formula; space group; method; vibrational frequency with the highest IR intensity [cm-1]; integrated intensity of the strongest infrared absorption band [km/mol]; summed IR intensity ΣI_IR [km/mol]; highest polar LO phonon frequency [cm-1]
BeCd3S4; No. 215; DFT-r2SCAN; 454; 1820; 3094; 492
BaMnAsF; P4/nmm; PBEsol+U; 192; 364; 1099; 337
KPdPS4; P42/mnm; r2SCAN+rVV10 and r2SCAN; 582; 864; 1649; 605
Rb3PS4; Pnma; r2SCAN+rVV10 and r2SCAN; 542; 502; 1852; 571